DFT results

| Formula | Space group | Case | Theory | Remark | Result | measured |
|---|---|---|---|---|---|---|
| CsW<sub>3</sub>Br<sub>3</sub>Cl<sub>4</sub> | R3, no. 146 | - | r2SCAN | - | bulk modulus 7 GPa | - |
| BaRhGeH | P4/nmm | - | r2SCAN, from the Fermi surface | - | mean plasma frequency 1.89 eV | - |
| Ca3Bi2Te6 | R-3m | - | AMSET without the carriers' screening of phonons (r2SCAN's bands fitted to HSE06's, with spin-orbit coupling) | - | mobility of holes at 600 K by AMSET 14 cm²/(V s); Seebeck coefficient with 10¹⁹ holes per cm³ at 600 K by AMSET 224 μV/K; mobility of holes at 600 K by AMSET along the second-best axis 20 cm²/(V s); rate at which polar phonons scatter holes in the pure crystal at 600 K 220.7 per ps; share of polar phonons in the pure crystal's scattering of holes at 600 K 91 %; conductivity with 10¹⁹ holes per cm³ at 600 K by AMSET 20 S/cm | - |
| Sr<sub>2</sub>OBr<sub>2</sub> | Ibam, no. 72 | - | r2SCAN | - | shear modulus 12 GPa; Young's modulus 32 GPa | - |
| YPaO<sub>4</sub> | I4<sub>1</sub>/amd, no. 141 | - | r2SCAN | - | bulk modulus 210 GPa | - |
| Cu<sub>2</sub>WTe<sub>4</sub> | I-42m, no. 121 | - | HSE06 | - | computed band gap 1.11 eV | - |
| Ag<sub>2</sub>Ga<sub>2</sub>Te<sub>3</sub>Se | C2, no. 5 | - | strained cells' stresses (r2SCAN+rVV10) | - | longitudinal modulus, as AMSET was given it 74 GPa | - |
| FeTiN2 | R-3m | - | r2SCAN | - | shear modulus 145 GPa; Young's modulus 367 GPa | - |
| Na<sub>3</sub>Li<sub>2</sub>Cu<sub>3</sub>Ti<sub>4</sub>O<sub>12</sub> | P-62m, no. 189 | - | r2SCAN+U | - | static permittivity 20.5 | - |
| Tl<sub>2</sub>SrTe<sub>2</sub> | R-3m, no. 166 | - | rev-vdW-DF2 | - | density 6.80 g/cm³; energy above competing phases 26 meV/atom | - |
| Tb3Au5Zn6 | Immm | - | r2SCAN | 4f moments left out | net moment 0.00 μB/atom | - |
| Li<sub>2</sub>InO | P-3m1, no. 164 | - | r2SCAN | - | net moment 0.00 μB/atom | - |
| Hf<sub>2</sub>InP | P6<sub>3</sub>/mmc, no. 194 | - | r2SCAN | - | shear modulus 61 GPa; Young's modulus 155 GPa | - |
| Na<sub>4</sub>InGa<sub>3</sub>Bi<sub>2</sub>Sb<sub>14</sub> | Pm, no. 6 | - | r2SCAN+rVV10 | - | shear modulus 14 GPa; Young's modulus 36 GPa | - |
| (100) SnAs<sub>2</sub> surface | Pbam, no. 55 | - | r2SCAN | - | ionization energy 5.19 eV | - |
| elpasolite-type K<sub>2</sub>LiFeF<sub>6</sub> | - | - | r2SCAN | - | largest atomic moment 4.02 μB; magnetisation 0.00 T; lead of parallel spins over the best other order -2 meV per magnetic atom | - |
| ZnMo2F8 | P-1 | - | r2SCAN+U | - | largest atomic moment 1.72 μB; magnetisation 0.00 T; lead of parallel spins over the best other order -6 meV per magnetic atom | - |
| Al<sub>2</sub>CS | P-3m1, no. 164 | temperature: 300 | HSE06+D3 | - | lattice thermal conductivity in its best direction at 300 K by the Boltzmann equation in HSE06 116.56 W/(m K); mean lattice thermal conductivity with one isotope of each element at 300 K by the Boltzmann equation in HSE06 80.93 W/(m K); share of the heat-carrying phonons' scattering that is by four-phonon collisions at 300 K by the Boltzmann equation in HSE06 3.5 %; free path beyond which half of the heat is carried at 300 K by the Boltzmann equation in HSE06 311.8 nm; lattice thermal conductivity along a at 300 K by the Boltzmann equation in HSE06 116.56 W/(m K); lattice thermal conductivity along b at 300 K by the Boltzmann equation in HSE06 116.56 W/(m K) | - |
| Ba<sub>2</sub>Hg(BO<sub>3</sub>)<sub>2</sub> | Aea2, no. 41 | - | r2SCAN0 | - | energy of formation -2.51 eV/atom | - |
| Ba<sub>3</sub>MgTe<sub>2</sub>S<sub>3</sub> | P2<sub>1</sub>, no. 4 | - | r2SCAN+rVV10 | - | density 4.74 g/cm³; energy above competing phases 139 meV/atom; cohesive energy 4.33 eV/atom | - |
| GaN<sub>3</sub> | P-43m, no. 215 | - | r2SCAN with independent particles and HSE06's gap | - | Abbe number 11.4; spread of the onset of absorption between polarisations 0.00 eV; electronic permittivity by independent particles 1.66; limiting solar efficiency of a film 500 nm thick 0.0 %; absorption coefficient at 589 nm 0.00 per μm | - |
| ScZr<sub>3</sub>Ru<sub>4</sub> | Im-3m, no. 229 | spin-orbit: if heavy | r2SCAN | - | phonon-limited resistivity at 300 K along the best direction in r2SCAN, with any correction for spin-orbit coupling 3.86 μΩ cm; ratio of the highest to the lowest resistivity by direction in r2SCAN, with any correction for spin-orbit coupling 1.00; phonon-limited resistivity at 77 K by Ziman's formula in r2SCAN, with any correction for spin-orbit coupling 0.52 μΩ cm; rise of the phonon-limited resistivity with temperature at 300 K in r2SCAN, with any correction for spin-orbit coupling 0.370 % per K; Drude lifetime of the electrons at 300 K 45.6 fs; plasma energy in r2SCAN 5.27 eV | - |
| Cs<sub>4</sub>ZnBeSn<sub>2</sub>Te<sub>8</sub> | Cc, no. 9 | temperature: 300 | r2SCAN+rVV10 | - | lattice thermal conductivity in its best direction at 300 K by the Boltzmann equation in r2SCAN 0.38 W/(m K); mean lattice thermal conductivity with one isotope of each element at 300 K by the Boltzmann equation in r2SCAN 0.31 W/(m K); share of the heat-carrying phonons' scattering that is by four-phonon collisions at 300 K by the Boltzmann equation in r2SCAN 17.8 %; free path beyond which half of the heat is carried at 300 K by the Boltzmann equation in r2SCAN 16.5 nm; lattice thermal conductivity along a at 300 K by the Boltzmann equation in r2SCAN 0.38 W/(m K); lattice thermal conductivity along b at 300 K by the Boltzmann equation in r2SCAN 0.35 W/(m K) | - |
| Mg3VS4 | Pm-3m | - | r2SCAN+rVV10 | - | volume 17.2 Å³/atom | - |
| Ca<sub>2</sub>Hf<sub>2</sub>N<sub>3</sub> | R-3m, no. 166 | spin-orbit: if heavy | the Boltzmann equation for a metal (on r2SCAN's electron-phonon coupling, with PBEsol's spin-orbit correction) | - | phonon-limited resistivity at 300 K in r2SCAN, with any correction for spin-orbit coupling 18.17 μΩ cm; phonon-limited resistivity at 300 K along the best direction 12.42 μΩ cm; ratio of the highest to the lowest resistivity by direction 19.85; mean free path of electrons at 300 K in r2SCAN, with any correction for spin-orbit coupling 12.9 nm; Drude lifetime of the electrons at 300 K in r2SCAN, with any correction for spin-orbit coupling 14.1 fs; resistivity at 300 K of a square wire 8 nm wide in r2SCAN, with any correction for spin-orbit coupling 24.0 μΩ cm | - |
| LaAlN<sub>2</sub> | I-42d, no. 122 | - | r2SCAN | - | hydrostatic piezoelectric coefficient 0.0 pC/N; largest piezoelectric shear coefficient 29.5 pC/N; largest coupling of a shear thickness vibration 5.8 %; sensing figure of a clamped film 6.6 GV/m | - |
| Tl2Zn3Te4 | C2/c | temperature: 300 | HSE06 | - | lattice thermal conductivity along c at 300 K by the Boltzmann equation in HSE06 0.51 W/(m K) | - |
| Na<sub>2</sub>LiMnF<sub>5</sub> | Ima2, no. 46 | - | a learned potential, harmonic, on a structure that the potential relaxed and DFT didn't | - | lowest optical phonon at Γ (negative if imaginary) by a learned potential 56 cm⁻¹; highest phonon at Γ without the LO shift by a learned potential 524 cm⁻¹; lowest phonon among the waves that double the cell (negative if imaginary) by a learned potential 42 cm⁻¹; most imaginary phonon (negative, or 0 if there is none) by a learned potential 0 cm⁻¹; top of the phonon spectrum by a learned potential 568 cm⁻¹; mean phonon frequency by a learned potential 256 cm⁻¹ | - |
| Rh<sub>2</sub>Pt | Immm, no. 71 | - | r2SCAN | - | density 15.58 g/cm³; energy above competing phases 2 meV/atom; cohesive energy 5.52 eV/atom; states at Fermi level 1.52 per eV per atom | - |
| wurtzite BeTe | - | - | G0W0 with spin-orbit coupling | - | computed band gap 3.11 eV | BeTe (F-43m): band gap = 2.8 eV (indirect) |
| Zr<sub>3</sub>Ni<sub>3</sub>Sb<sub>4</sub> | I-43d, no. 220 | - | r2SCAN, of the electrons alone, at long wavelengths | - | birefringence 0.000; refractive index 5.505 | - |
| ScIr<sub>3</sub>B | P-6m2, no. 187 | - | r2SCAN | - | bulk modulus 256 GPa | - |